First-principles data

formula; space group; system; functional; remark; result
gas-phase dissociative ionization e⁻ + n-Si4H10 → SiH3SiHSiH2SiH3⁺ + H + 2 e⁻; -; parent molecule: tetrasilane; CCSD(T)//ωB97X-D3(BJ); not checked against measurements; thermochemical threshold at 0 K 10.37 eV
alpha-quartz SiO2; P3221; F on O's site next to a vacancy of Si, charge +1, C1 symmetry, local vibrational mode: the highest of 2 found about its light atoms, an asymmetric O-O-Si stretch, in a phonon gap; HSE06 at r²SCAN's lattice; "its lab check passed, but had no case like this; further local modes may be missing"; harmonic mode frequency ω (72-site supercell, Brillouin zone sampled at one point) 980 cm^-1
niobium pentabromide; No. 62; -; RPBE//rev-vdW-DF2; not checked against measurements; ΔHf (from solid Nb and Br₂ gas) -0.86 eV atom⁻¹
one Cs atom on free-standing pristine monolayer 1T-ZrS2; -; where it lands; r²SCAN+rVV10; the spin state depends on the k-mesh; "atomic moment of cesium by Hirshfeld analysis 0.00 μB; total magnetisation 1 μB"
intermediate in the aqueous cleavage of the Si-N bond of Si(CH2SiH3)(OH)2-NHSiH3 (a cluster model of SiCN) by HF with H3O⁺; -; "3 further explicit waters, etchant at 1 mol/L, its parts already together, associative path; at this point: adduct"; ωB97M-V/SMD//B3LYP-D4; -; "Si-N Wiberg bond order (bond to the leaving group) 0.39; central Si atomic charge (IAO) 1.80 e; IAO partial charge of the leaving nitrogen atom -0.93 e; WBI of the newly formed Si–F bond 0.52"
reaction Si3H8* + Cl* → SiH3SiH2SiH2* + HCl* on Si-terminated C54-TiSi2(111) precovered with 10.3 Cl per nm²; -; 1.36 nm² cell; harmonic transition-state theory on RPBE//rev-vdW-DF2; "the surface itself rearranges; the layer rearranges into a lower form than its reference; an adsorbed state may be short-lived; it may split as it lands; the layer has a lower arrangement that the search missed; the barrier may be too high, as the path starts above the reactants' lowest state; may include a further rebuilding of the surface"; "log10 of the forward rate coefficient in s⁻¹ per surface site at 200 °C, for unit coverages of the reactants -26.5; log10 of the forward rate coefficient in s⁻¹ per surface site at 300 °C, for unit coverages of the reactants -20.0; log10 of the forward rate coefficient in s⁻¹ per surface site at 400 °C, for unit coverages of the reactants -15.4"
gas-phase dissociative ionization e⁻ + InMe(NCO) → In(NCO) + CH3⁺ + 2 e⁻; -; -; B2GP-PLYP-D3(BJ)//ωB97X-D3(BJ); not checked against measurements; thermochemical threshold at 0 K 10.31 eV
pristine NiSi(010) in the Pnma setting with b as the smallest lattice parameter; -; Zn atom (bonded to 2 C, and to 2 Si and Ni of the surface) of intact adsorbed ZnMe2, coverage 0.89 per nm²; r²SCAN+rVV10; "the thin slab distorts; the surface is metastable, as it has a lower form; at best metastable, as a reacted form is lower"; "shortest Zn–C bond 2.00 Å; max. Zn-C bond distance 2.08 Å; smallest r(Zn–Si) to a substrate atom 2.44 Å; distance from Zn to the farthest surface Si atom bonded to it 2.56 Å; adsorbate–surface Zn–Ni bond length 2.51 Å; height along the surface normal, measured from the adsorbate-free slab's topmost heavy atom 1.5 Å"